First-principles data

gas-phase reaction MoCl5 + SiH4 → MoHCl4 + SiH3Cl
functional: ωB97M(2)//PBE0-D3(BJ)
remark: not checked against measurements
H<sub>TS</sub> − ΣH(separated reactants) at 298 K, one step: 54.6 kJ/mol

gas-phase reaction VEt4 + H2O → VEt3(OH) + C2H6
functional: PBE0-D3(BJ)
remark: not checked against measurements; the barrier from the reactants' complex may be much higher
H<sub>TS</sub> − ΣH(separated reactants) at 298 K, one step: 28.2 kJ/mol
activation entropy at 298 K and 1 bar for a single step, relative to separated reactants: -168 J/(mol K)